Within r2SCAN on r2SCAN+rVV10 geometries, an N atom (bonded to 2 H and C, and to Mo of the surface) of intact adsorbed aniline on O(2×1)/Mo(110) with threefold-hollow adsorption at θ_O = 0.5 (coverage 0.89 per nm²) is found to have an atoms-in-molecules (AIM) charge on N in the ground state of -1.27 e, a q_Bader(N) with the core hole (hole charge included) of -1.29 e and an extra electrons in the adsorbate's Bader volumes with the core hole relative to the ground state (overestimate of charge transfer) of 0.36.
An N atom (bonded to 2 C and Sn, and to Ru of the surface; one of 2 alike) of intact adsorbed Sn(NMe2)4 on clean RuAl(110) slab (coverage 1.00 per nm²) was studied in r2SCAN on r2SCAN+rVV10 geometries (remark: partly dissociated, with a bond stretched by over 18%; at best metastable, as a reacted form is lower), where its atoms-in-molecules (AIM) charge on N in the ground state equals -1.17 e, its q_Bader(N) with the core hole (hole charge included) equals -1.18 e and its extra electrons in the adsorbate's Bader volumes with the core hole relative to the ground state (overestimate of charge transfer) equals 0.73.
Within r2SCAN on r2SCAN+rVV10 geometries, a surface N atom (bonded to 2 H and Si, and to Zn of the adsorbate; level with the adsorbate-free surface's top heavy atom) beside intact adsorbed ZnEt2 on Si3N4(0001) (β phase, NH2: 6.0 nm⁻², NH: 6.0 nm⁻²) (coverage 0.67 per nm²) is found to have an atoms-in-molecules (AIM) charge on N in the ground state of -1.59 e and a q_Bader(N) with the core hole (hole charge included) of -1.43 e.
Within r2SCAN on r2SCAN+rVV10 geometries, a surface N atom (bonded to 4 Al; 2.5 Å below the surface's top heavy atom; one of 12 alike) of AlN(0001), with NH2 on three in four of the top Al atoms and NH3 on the rest (remark: the slab has an unscreened polarization field) is found to have an atoms-in-molecules (AIM) charge on N in the ground state of -2.40 e, a q_Bader(N) with the core hole (hole charge included) of -1.76 e and a spread of initial-state N 1s binding-energy shifts over like sites (maximum minus minimum) of 0.09 eV.
An N atom (bonded to 2 H and C, and to Al of the surface) of intact adsorbed tBuNH2 on clean NiAl(110) slab (coverage 1.08 per nm²) was studied in r2SCAN on r2SCAN+rVV10 geometries, where its atoms-in-molecules (AIM) charge on N in the ground state equals -1.34 e, its q_Bader(N) with the core hole (hole charge included) equals -1.35 e and its extra electrons in the adsorbate's Bader volumes with the core hole relative to the ground state (overestimate of charge transfer) equals 0.37.
Within r2SCAN on r2SCAN+rVV10 geometries, an N atom (bonded to 4 W of the surface) of reacted NO (split into N (on W) and O (on W)) on uncovered (110) face of tungsten (coverage 0.88 per nm²) (remark: other products may be lower) is found to have an atoms-in-molecules (AIM) charge on N in the ground state of -1.33 e, a q_Bader(N) with the core hole (hole charge included) of -1.20 e and an extra electrons in the adsorbate's Bader volumes with the core hole relative to the ground state (overestimate of charge transfer) of 0.87.
An N atom (bonded to 2 C and Ta; one of 2 alike) of intact adsorbed Ta(NMe2)5 on am-InGaZnO4 with a surface OH concentration of 6.9 per nm² (coverage 0.86 per nm²) was studied in r2SCAN on r2SCAN+rVV10 geometries (remark: one small patch, and a learned potential made the glass; the surface is metastable, as it has a lower form; at best metastable, as a reacted form is lower), where its atoms-in-molecules (AIM) charge on N in the ground state equals -1.25 e, its q_Bader(N) with the core hole (hole charge included) equals -1.19 e, its extra electrons in the adsorbate's Bader volumes with the core hole relative to the ground state (overestimate of charge transfer) equals 0.11 and its spread of initial-state N 1s binding-energy shifts over like sites (maximum minus minimum) equals 0.05 eV.
Within r2SCAN on r2SCAN+rVV10 geometries, a surface N atom (bonded to 2 H and Si; level with the surface's top heavy atom; one of 4 alike) of Si(100)-(2×1) with every dimer capped by one NH2 and one H, the NH2 groups aligned on one side of the row is found to have an atoms-in-molecules (AIM) charge on N in the ground state of -1.60 e and a q_Bader(N) with the core hole (hole charge included) of -1.44 e.